Computed values

compound, symmetry, case, functional, remark, result
amorphous In-Zn mixed oxide with a molar In-to-Zn ratio of 2:1, -, "O atom (bonded to 3 In and 1 Zn; 2.94 Å from the defect) at an O vacancy (charge +2; the missing O was bonded to 3 In; nearest metals In at 2.1 Å, In at 2.5 Å, In at 2.8 Å, Zn at 3.0 Å and Zn at 3.3 Å)", r²SCAN, such values missed their lab check; a learned potential made the glass; includes a lasting rearrangement of the glass, quadrupole coupling C_Q of ¹⁷O -1.34 MHz; field-gradient asymmetry η 0.76
o-HfO2, Pca21, "C dopant on an O site, O site with Hf coordination number 4 and average bond distance 2.18 Å, supercell moment 0 μB for charge +4, 1 μB for charge +3, metastable atomic arrangement for charge +4", r²SCAN, it has rearranged away from the named sites; such values missed their lab check, "relaxation energy (charge +4, from the geometry of charge +3) 1.37 eV; Huang Rhys factor (charge +4, from the geometry of charge +3) 43; effective phonon energy (charge +4, along the +4/+3 configuration coordinate) 27 meV; relaxation energy (charge +3, from the geometry of charge +4) 1.43 eV; Huang Rhys factor (charge +3, from the geometry of charge +4) 40; effective phonon energy (charge +3, along the +4/+3 configuration coordinate) 31 meV"
"Mo(CO)6 adsorbed on fluorinated bixbyite In2O3(111), with 3.4 bridging F per nm²", -, "coverage 0.56 per nm², intact", RPBE-D3//r2SCAN+rVV10, not checked against measurements, adsorption energy (negative if bound) -0.52 eV
added Mo atom in a-Al2SiO5, -, "q = +2, mean over supercells", PBEsol on r2SCAN geometries, not checked against measurements; a learned potential made the glass; a lower path may be missing, barrier to migrate 10 Å from its lowest site 2.34 eV
Pd2Si, P-62m, interstitial Li atom, r²SCAN, not checked against measurements, solution energy (against bulk Li) -0.35 eV
amorphous-phase GeSe2, -, one CH4 molecule, rev-vdW-DF2 on r2SCAN+rVV10 geometries, "not checked against measurements; a learned potential made the glass; in some cells the gas only turns or shifts at the saddle, or the barrier is only a lower bound for its path, or a lower path may be missing", "barrier to permeation (highest point of the easiest path through the glass, relative to the free gas, median over 5 cells) 0.87 eV"
SiO2/4H-SiC(1-100) interface with one nearby Si atom replaced by C, -, "at a depth of 5.8 Å in amorphous SiO2 from interface 1, 4-fold coordinated by O", HSE06, one site in one model; includes a wider rearrangement of the stack; not converged with the cell's size; its depth differs with its charge; this method missed its lab check, effective correlation energy U (charge 0) 4.11 eV
HfZrO4, Pc, "Ga on Hf's site next to Ga on Hf's site, polar orthorhombic phase, Hf and Zr in alternate (001) planes, charge -1, spin 1/2, about C1 symmetry, nucleus: Zr with 7 O at 2.03 to 2.29 Å, 2.19 Å from the atom with the most spin", PBEsol on HSE06 geometries, "this charge is never the stable one; the sign means little, as η is near 1", quadrupole coupling eQVzz/h of ⁹¹Zr 27.1 MHz
monoclinic (P21/c) Hf0.5Zr0.5O2 with Al on 3.12% of the cation sites and H on 1.56% of the anion sites, -, "stress-free, one quasi-random Zr16Hf15AlO63H cell", r2SCAN+rVV10, -, mean Bader charge of Al 2.58 e; mean Bader charge of Hf 2.72 e; mean Bader charge of Zr 2.68 e; mean Bader charge of O -1.36 e; mean Bader charge of H -0.62 e
"rock salt-type AlN:Ga,Y (8.33% Ga, 8.33% Y, relative to all cations)", -, "zero stress, one Al40Ga4Y4N48 special quasirandom structure (SQS)", HSE06 on r2SCAN+rVV10 geometries, this method missed its lab check, theoretical band gap (counting any defect levels) 4.24 eV
amorphous Ga-Zn oxide (Ga:Zn = 2:1), -, "Ga atom (neighbours O at 1.88, 1.92, 1.92 and 1.96 Å; H at 1.69 Å; nearest metal Zn at 2.80 Å; 1.69 Å from the defect) at interstitial H (charge -1; as H on metal; nearest metals Ga at 1.7 Å, Ga at 1.8 Å, Zn at 2.7 Å, Zn at 3.0 Å and Ga at 3.1 Å)", LAK on r2SCAN geometries, such values missed their lab check; a learned potential made the glass; usually not the lowest form at this charge, quadrupole coupling C_Q of ⁷¹Ga 11.6 MHz; field-gradient asymmetry η 0.80
amorphous-phase TeO2, -, "reaction Te-O + HF → Te-F + H-O of one molecule with one Te-O bond, one site chosen for a low-lying TS, d(Te–O) = 2.13 Å, ∠Te–O–Te = 112°, 4 O on the attacked Te, 2 Te on the leaving O", rev-vdW-DF2 on r2SCAN+rVV10 geometries, the same calculation in r2SCAN+rVV10 missed its lab check on reaction energies; a learned potential made the glass; the molecule splits at another bond first, "reaction energy (from the free gas and the empty glass, negative if favourable) -0.68 eV"
a-InGaZnO (In:Ga:Zn = 1:2:1), -, "Zn atom (bonded to 4 O; 3.27 Å from the defect) at interstitial H (charge -1; as a hydroxyl; nearest metals Zn at 2.5 Å, Ga at 2.5 Å, Ga at 2.6 Å, Zn at 2.9 Å and Ga at 3.1 Å)", LAK on r2SCAN geometries, "such values missed their lab check; a learned potential made the glass; it may ionize in a larger cell; metals trap two of the electrons, and in HSE06 such forms are almost never as stable as charge +1; includes a lasting rearrangement of the glass", quadrupole coupling C_Q of ⁶⁷Zn 17.5 MHz
a-InGaZnO (In:Ga:Zn = 2:1:3), -, "O atom (bonded to 2 In and 2 Zn; 2.61 Å from the defect) at an O vacancy holding one H (charge +1; as H on metal; the missing O was bonded to 3 In and 1 Zn; nearest metals In at 2.0 Å, In at 2.1 Å, Zn at 2.5 Å, In at 2.6 Å and Zn at 3.2 Å)", r²SCAN, "such values missed their lab check; a learned potential made the glass; the sign means little, as η is near 1", quadrupole coupling C_Q of ¹⁷O -2.96 MHz; field-gradient asymmetry η 0.97
Si, -, "complex formed by interstitial Si and substitutional Au, spin state with total moment 1 μB for defect charge 0 and 0 μB for defect charge -1, metastable form of the defect at charge 0", r²SCAN, it has rearranged away from the named sites; one charge is never the lowest (negative U); such energies were too low in their lab check, vertical photoionization energy (hole release from charge 0) 0.77 eV
BPSG with an atomic ratio B:P:Si = 3:2:14 (modeled as Si28B6P4O75), -, "reaction Si-O + CH3OH → Si-OCH3 + H-O of one molecule with one Si-O bond, at one 1.64 Å bond picked for a low product, with the attacked Si bonded to 4 O, and the leaving O to 1 P and 1 Si at an angle of 137° to the bond, before the molecule comes", r2SCAN+rVV10, the glass is a bond-switching model, Bader charge of the attacked Si 3.26 e; Bader charge of the leaving O -1.60 e